First-principles data

Calculations on monoclinic Y2Ag2Ga3 in C2/m with HSE06 yield a cell volume per atom of 20.4 Å3/atom.